cubic RuSe<sub>2</sub> by DFT-r2SCAN -> crystallographic density D<sub>x</sub> 8.09 g cm⁻³, cohesive energy per atom 4.31 eV atom⁻¹; vs measured: density = 8.25 g/cm³ (pyrite), cohesive energy = 4.59 eV per atom (heats of formation)
HfO<sub>2</sub> (Pca2<sub>1</sub>, #29), interstitial Ar atom by DFT-r2SCAN -> V(host + one Ar atom) − V(host) 22.0 Å^3, change in total magnetic moment of the cell on adding one Ar atom 0.00 Bohr magnetons
monoclinic Li2ZrO3 (C2/c) by DFT-r2SCAN -> single-particle level of the hole polaron measured from the VBM 2.20 eV, self-trapping energy E<sub>ST</sub> of a hole 0.72 eV, O-site self-trapped hole (STH) level above the valence band edge 2.20 eV
Sr<sub>8</sub>CeZr<sub>7</sub>O<sub>24</sub> (P-1, #2) by r²SCAN0 -> volume 13.9 Å³ per atom
BaPdAs<sub>2</sub> (Cmcm, #63), (001) face by DFT-r2SCAN -> surface energy per unit area 0.63 J m-2
SrPdTeO<sub>6</sub> (P312, #149) by DFT-r2SCAN -> B<sub>0</sub> 105 GPa
LiScO2 (I41/amd) by DFT-HSE06 -> heat of formation -3.13 eV atom⁻¹
Ca<sub>2</sub>HgZnS<sub>4</sub> (I-42m, #121) by DD-r²SCANH with spin-orbit coupling -> DD-r²SCANH E<sub>g</sub>(min. direct) − E<sub>g</sub>(fundamental) 0.13 eV
Ag2SiTe2Se (Cmc21) by r²SCAN+rVV10 -> shear elastic modulus 13 GPa, elastic modulus (E) 36 GPa
1T-HfS2 (P-3m1), (0001) surface by r²SCAN+rVV10 -> electron affinity (semilocal DFT) 5.27 eV, ionisation potential from a semi-local functional 6.35 eV
paraelectric LiNbO<sub>3</sub> by DFT-r2SCAN -> heat of formation -2.76 eV atom⁻¹; vs measured: LiNbO3 (R3c): formation enthalpy = -1338 kJ/mol
C<sub>3</sub>S<sub>2</sub> (Cmce, #64) by r²SCAN+rVV10 -> shear elastic modulus 4 GPa, elastic modulus (E) 10 GPa
Ca2AlO3Cl (P4/nmm) by r²SCAN+U ΔSCF, scaled to measurement -> estimated E<sub>abs</sub> (Ce³⁺, lowest 4f→5d) 3.50 eV
Pt<sub>4</sub>Cu<sub>3</sub>Ge (I4/mmm, #139) by DFT-r2SCAN -> heat of formation -0.27 eV atom⁻¹
grossite CaAl<sub>4</sub>O<sub>7</sub> by fully quasi-harmonic phonons in HSE06 (with r²SCAN's k-mesh correction) -> mean linear thermal expansivity at T = 300 K from fully quasi-harmonic HSE06 phonons 2.8 10⁻⁶/K; vs measured: linear thermal expansion coefficient = 5 10⁻⁶/K (273 to 1123 K)
YMgPd (P-62m, #189), (11-21) face by DFT-r2SCAN -> surface energy per unit area 1.08 J m-2